Calculated properties

[r²SCAN] Ag4Ge4Y3 (Immm, no. 71): states at the Fermi level per eV per atom of its element (Y 4d) = 0.38, states at the Fermi level per eV per atom of its element (Ag 4d) = 0.054, states at the Fermi level per eV per atom of its element (Ge 4s) = 0.015, states at the Fermi level per eV per atom of its element (Ge 4p) = 0.19
[r²SCAN] BiIn4Sn4 (I4/mmm, no. 139): absorption of a small sphere in water (400 to 700 nm) = 4.6 μm²/μm³, absorption of a small sphere in water (700 to 1350 nm) = 1.4 μm²/μm³
[r²SCAN] AlEu2H7 (C2/c, no. 15): formation energy = -0.51 eV per atom
[r²SCAN] Bi3Pd4Sr2 (Cmce, no. 64): electrons per atom (filled shells, Pd 4d) = 9.5, band centre from the Fermi level (filled shells, Pd 4d) = -2.90 eV, electrons per atom (filled shells, Bi 6s) = 1.8, band centre from the Fermi level (filled shells, Bi 6s) = -11.24 eV, electrons per atom (filled shells, Bi 6p) = 3.6, band centre from the Fermi level (filled shells, Bi 6p) = -3.16 eV
[r²SCAN] In3Rh4Sn (I4/mmm, no. 139): states at Fermi level with spin-orbit coupling = 0.32 per eV per atom
[r²SCAN] Ca2La2MgO12Ti3 (P21/c, no. 14): field gradient Vzz (Ca) = -1.99 ×10²¹ V/m², field gradient's asymmetry (Ca) = 0.11, quadrupole coupling size (Ca) = 1.97 MHz, highest NQR line (Ca) = 0.421 MHz, field gradient Vzz (La) = 11.1 ×10²¹ V/m², field gradient's asymmetry (La) = 0.93
[r²SCAN] Mo4Rh5Zn (P4/mmm, no. 123): volume = 14.3 Å³ per atom
[r²SCAN] Ca3Ni6PtB2 (R-3m): bulk modulus = 123 GPa
[r2SCAN+rVV10] C6H8CuIN2 (P21/c): mean Bader charge (N) = -1.22 e, mean Bader charge (H) = 0.15 e, mean Bader charge (Cu) = 0.52 e, mean Bader charge (C) = 0.21 e, mean Bader charge (I) = -0.54 e
[HSE] HfLaSe3 (C2/m, no. 12): theoretical band gap = 0.00 eV
[r²SCAN] HfO12Te3Tl2 (R-3m, no. 166): nearest neighbours (Te–O) = 1.87 Å, nearest neighbours (Hf–O) = 2.06 Å, nearest neighbours (Tl–O) = 3.05 Å
[r²SCAN] BiInSn4 (C2/m, no. 12), 119Sn Mössbauer parameters: mean isomer shift against CaSnO3 or SnO2 = 2.72 mm/s
[r²SCAN] BaLa2MnN4 (Cmcm, no. 63): resistivity times mean free path along worst axis = 768 ×10⁻¹⁶ Ω m²
[r²SCAN] Co2GaLa2 (Immm, no. 71) (remark: metallic, and in good metals electrons carry most of the heat): bulk over shear modulus = 3.93, longitudinal sound speed = 3.20 km/s, transverse sound speed = 1.40 km/s, mean sound speed = 1.58 km/s, Debye temperature = 170 K, minimum lattice thermal conductivity = 0.44 W/(m K)
[r²SCAN] Mo2O3(PO4)2 (Pnma): mean Bader charge (Mo) = 2.92 e, mean Bader charge (P) = 3.91 e, mean Bader charge (O) = -1.24 e
[r²SCAN] Pd6RhV2 (C2/m, no. 12): mean Bader charge (V) = 1.25 e, mean Bader charge (Rh) = -0.39 e, mean Bader charge (Pd) = -0.35 e